Computed values

Calculations on a Zn atom (bonded to 3 O; to 4 O without the defect; 1.88 Å from the defect) at an O vacancy (charge 0; the missing O was bonded to 2 In, 1 Ga and 1 Zn; nearest metals In at 1.7 Å, Zn at 1.9 Å, Ga at 2.1 Å, In at 2.7 Å and Zn at 3.7 Å) in amorphous In-Ga-Zn oxide (In:Ga:Zn = 2:1:3) with HSE06 on r²SCAN geometries (remark: such values missed their lab check; a learned potential made the glass) yield a ⁶⁷Zn quadrupole coupling constant (C_Q) of 21.1 MHz.

With DFT-r2SCAN, we obtain for a Zn atom (neighbours O at 1.97, 2.02 and 2.03 Å; H at 1.62 Å; nearest metal Zn at 2.72 Å; 1.62 Å from the defect) at an O vacancy with one H 2.8 Å away (charge -1; as H on metal; the missing O was bonded to 3 Ga; the metals nearest to the vacant site are Ga at 1.5 Å, Ga at 1.6 Å, Ga at 2.5 Å, Zn at 3.3 Å and Zn at 3.7 Å) in Ga-Zn-O in the amorphous phase (Ga:Zn at. ratio 1:2) (remark: such values missed their lab check; a learned potential made the glass; metals trap two of the electrons, and in HSE06 such forms are almost never as stable as charge +1) a ⁶⁷Zn quadrupole coupling constant (C_Q) of 29.4 MHz and an asymmetry parameter of the nuclear quadrupole interaction of 0.60.

Calculations on a Zn atom (bonded to 4 O; 3.02 Å from the defect) at interstitial H (charge -1; as H on metal; nearest metals Zn at 1.7 Å, Zn at 1.8 Å, In at 2.9 Å, Zn at 3.0 Å and Zn at 3.2 Å) in amorphous In-Zn oxide (In:Zn = 1:2) with DFT-r2SCAN (remark: such values missed their lab check; a learned potential made the glass; usually not the lowest form at this charge; the sign means little, as η is near 1) yield a ⁶⁷Zn quadrupole coupling constant (C_Q) of 19.6 MHz and an asymmetry parameter of the nuclear quadrupole interaction of 0.93.

Calculations on a Zn atom (bonded to 4 O; 3.74 Å from the defect) at interstitial H (charge +1; as a hydroxyl; nearest metals Zn at 2.3 Å, Zn at 2.5 Å, Zn at 2.5 Å, Zn at 2.5 Å and In at 2.6 Å) in amorphous In-Zn oxide (In:Zn = 1:3) with HSE06 on r²SCAN geometries (remark: such values missed their lab check; a learned potential made the glass) yield a ⁶⁷Zn quadrupole coupling constant (C_Q) of 13.7 MHz.

With HSE06 on r²SCAN geometries, we obtain for a Zn atom (bonded to 4 O; 2.54 Å from the defect) at an O vacancy (charge 0; the missing O was bonded to 2 Ga and 1 Zn; nearest metals Ga at 1.2 Å, Ga at 1.6 Å, Zn at 2.5 Å, Ga at 3.1 Å and Ga at 3.3 Å) in Ga-Zn-O in the amorphous phase (Ga:Zn at. ratio 5:1) (remark: such values missed their lab check; a learned potential made the glass) a ⁶⁷Zn quadrupole coupling constant (C_Q) of 36.6 MHz.

With HSE06 on r²SCAN geometries, we obtain for a Zn atom (bonded to 4 O; 2.65 Å from the defect) at an O vacancy (charge +2; the missing O was bonded to 5 Zn; nearest metals Zn at 2.3 Å, Zn at 2.3 Å, Zn at 2.4 Å, Zn at 2.6 Å and Zn at 2.7 Å) in Ga-Zn-O in the amorphous phase (Ga:Zn at. ratio 1:5) (remark: such values missed their lab check; a learned potential made the glass; includes a lasting rearrangement of the glass) a ⁶⁷Zn quadrupole coupling constant (C_Q) of 26.5 MHz.

With HSE06 on r²SCAN geometries, we obtain for a Zn atom (bonded to 3 O; to 5 O without the defect; 3.19 Å from the defect) at an O vacancy holding one H (charge +1; as H on metal; the missing O was bonded to 1 In and 3 Zn; nearest metals In at 2.0 Å, Zn at 2.1 Å, Zn at 2.3 Å, Zn at 3.1 Å and Zn at 3.2 Å) in In-Zn-O in the amorphous phase (In:Zn at. ratio 1:5) (remark: such values missed their lab check; a learned potential made the glass) a ⁶⁷Zn quadrupole coupling constant (C_Q) of 53.8 MHz.

Calculations on a Zn atom (bonded to 5 O; to 4 O without the defect; 3.12 Å from the defect) at an O vacancy with one H 4.6 Å away (charge -1; as H on metal; the missing O was bonded to 3 In and 1 Zn; the metals nearest to the vacant site are In at 1.7 Å, In at 2.3 Å, In at 2.5 Å, In at 2.5 Å and Zn at 3.5 Å) in In-Zn-O in the amorphous phase (In:Zn at. ratio 1:1) with DFT-r2SCAN (remark: such values missed their lab check; a learned potential made the glass; it may ionize in a larger cell; metals trap two of the electrons, and in HSE06 such forms are almost never as stable as charge +1) yield a ⁶⁷Zn quadrupole coupling constant (C_Q) of -18.5 MHz and an asymmetry parameter of the nuclear quadrupole interaction of 0.55.